rSCAN gives SrAg4In (F-43m) a density of states within about 0.2 eV of the Fermi level of 0.418 states/eV per atom.

r²SCAN+rVV10 predicts that ordered Si<sub>0.5</sub>Sn<sub>0.5</sub> (Pmna, #53) has a density of states within about 0.2 eV of the Fermi level of 0.076 states/eV per atom.

HSE03 predicts that β-AlCo (+1% biaxial strain in the (111) plane) has a density of states within about 0.2 eV of the Fermi level of 0.231 states/eV per atom, a mean Fermi velocity of 3.347 10⁵ m/s, an energy relative to the unstrained cell of 3.256 meV/atom and a mean in-plane stress, positive in tension of 4.598 GPa.

DFT-HSE06 predicts that CrB-type YGe (Cmcm) has a density of states within about 0.2 eV of the Fermi level of 0.390 states/eV per atom and a mean Fermi velocity of 5.779 10⁵ m/s.

WC+SOC predicts that NiBiIn4 (P4/mmm) has a density of states within about 0.2 eV of the Fermi level of 0.432 states/eV per atom.

DFT-r2SCAN gives Al3B2P3Sb2 (R3m) a density of states within about 0.2 eV of the Fermi level of 0.113 states/eV per atom.

DFT (LDA) predicts that AuPdCa<sub>2</sub> (Fm-3m, #225) has a density of states within about 0.2 eV of the Fermi level of 0.471 states/eV per atom and a mean Fermi velocity of 6.756 10⁵ m/s.

DFT (LDA) predicts that SrSiP (P4/nmm, #129) has a density of states within about 0.2 eV of the Fermi level of 0.299 states/eV per atom.

AM05 gives ordered Hf<sub>0.5</sub>Ti<sub>0.5</sub>N (P-3m1, #164) a density of states within about 0.2 eV of the Fermi level of 0.319 states/eV per atom.

LAK gives AlAuZr (P6<sub>3</sub>/mmc, #194) a density of states within about 0.2 eV of the Fermi level of 0.629 states/eV per atom.

DFT-HSE06 predicts that Nb<sub>2</sub>MgB<sub>6</sub> (P6/mmm, #191) has a density of states within about 0.2 eV of the Fermi level of 0.126 states/eV per atom.

DFT (LDA) predicts that Al<sub>4</sub>N<sub>2</sub>PSb (Pm, #6) (+1.5% uniaxial strain along [001], other dimensions held) has a density of states within about 0.2 eV of the Fermi level of 0.121 states/eV per atom, an energy relative to the unstrained cell of 1.946 meV/atom and a uniaxial stress, positive in tension of 2.504 GPa.

DFT-PBEsol predicts that CoFe<sub>4</sub>Cr (F-43m, #216) (on the lattice of CrFe4Pd) (remark: doubtful) has a density of states within about 0.2 eV of the Fermi level of 0.990 states/eV per atom, a spin polarisation near the Fermi level of -15.06 % and a largest spin moment on one atom of 2.486 μB.

DFT-PBEsol gives Ga<sub>2</sub>NiRh<sub>3</sub> (Cmmm, #65) a density of states within about 0.2 eV of the Fermi level of 0.884 states/eV per atom, a spin polarisation near the Fermi level of -27.31 %, a shear modulus (Hill average) of 66.35 GPa, a Young's modulus (Hill average) of 181.2 GPa, a largest spin moment on one atom of 0.505 μB and a Poisson's ratio (Hill average) of 0.365.

optB88-vdW predicts that GaAgSrN (P4/nmm, #129) has a density of states within about 0.2 eV of the Fermi level of 0.268 states/eV per atom.

BEEF-vdW predicts that Ir<sub>3</sub>Ru (Pmmm, #47) has a density of states within about 0.2 eV of the Fermi level of 1.021 states/eV per atom.

AM05 predicts that AlPd<sub>6</sub>Ta (P4/mmm, #123) has a density of states within about 0.2 eV of the Fermi level of 0.121 states/eV per atom.

LDA (VWN) predicts that black P (Cmce) (-2.25% uniaxial strain along [100]) has a density of states within about 0.2 eV of the Fermi level of 0.046 states/eV per atom.

r²SCAN+rVV10 gives PtHf<sub>2</sub>SSe<sub>5</sub> (P3m1, #156) (at 4 GPa) a density of states within about 0.2 eV of the Fermi level of 0.059 states/eV per atom.

DFT-HSE06 predicts that Co<sub>2</sub>WTa<sub>3</sub> (Fmm2, #42) (-0.75% biaxial strain in the (001) plane) has a density of states within about 0.2 eV of the Fermi level of 0.619 states/eV per atom, an energy relative to the unstrained cell of 1.669 meV/atom and a mean in-plane stress, positive in tension of -2.402 GPa.

DFT-r2SCAN predicts that Ru<sub>4</sub>NbTi<sub>3</sub> (Pmmm, #47) has a density of states within about 0.2 eV of the Fermi level of 0.390 states/eV per atom.

DFT-r2SCAN predicts that FePdPt2 (P4/mmm) (-0.75% uniaxial strain along [110]) has a density of states within about 0.2 eV of the Fermi level of 0.650 states/eV per atom, a largest spin moment on one atom of 3.567 μB, an energy relative to the unstrained cell of 0.645 meV/atom and a uniaxial stress, positive in tension of -1.909 GPa.

DFT-HSE06 predicts that Ga<sub>2</sub>AsBi (R3m, #160) (on the lattice of Ga2AsSb) has a density of states within about 0.2 eV of the Fermi level of 0.029 states/eV per atom.

DFT-r2SCAN gives MoRh2Zn (P4/mmm) a density of states within about 0.2 eV of the Fermi level of 0.549 states/eV per atom, a mean Fermi velocity of 5.926 10⁵ m/s, a Drude plasma energy (mean over directions) of 6.525 eV, a Drude plasma energy (in the basal plane) of 6.626 eV, a Drude plasma energy (along c) of 6.316 eV and a resistivity times mean free path, ρλ (mean over directions) of 7.615 10⁻¹⁶ Ω m².

vdW-DF2 gives Hf2TiTe6 (P-3m1) (+2% biaxial strain in the (0001) plane) a density of states within about 0.2 eV of the Fermi level of 0.364 states/eV per atom.

DFT-r2SCAN gives W<sub>5</sub>TiTa<sub>2</sub> (Pmm2, #25) a density of states within about 0.2 eV of the Fermi level of 0.867 states/eV per atom.

r²SCAN+rVV10 predicts that SnAg<sub>2</sub>Ni<sub>2</sub>Sb (P4mm, #99) (remark: doubtful) has a density of states within about 0.2 eV of the Fermi level of 0.416 states/eV per atom.

r²SCAN+SOC predicts that GaTaZr (Imma, #74) has a density of states within about 0.2 eV of the Fermi level of 0.763 states/eV per atom.

DFT-HSE06 gives YTiPt (P4/nmm) (on the lattice of YScPt) a density of states within about 0.2 eV of the Fermi level of 0.866 states/eV per atom.

r²SCAN+SOC gives PbAl<sub>2</sub>HgCl<sub>4</sub> (C2/m, #12) a density of states within about 0.2 eV of the Fermi level of 0.310 states/eV per atom.

DFT-r2SCAN gives IrPt3 (I4/mmm) a density of states within about 0.2 eV of the Fermi level of 1.480 states/eV per atom, a mean Fermi velocity of 3.606 10⁵ m/s, a Drude plasma energy (mean over directions) of 6.724 eV, a Drude plasma energy (in the basal plane) of 7.230 eV, a Drude plasma energy (along c) of 5.577 eV and a resistivity times mean free path, ρλ (mean over directions) of 4.997 10⁻¹⁶ Ω m².

LAK predicts that SnRu<sub>3</sub>Sc<sub>2</sub> (P-3m1, #164) has a density of states within about 0.2 eV of the Fermi level of 0.644 states/eV per atom.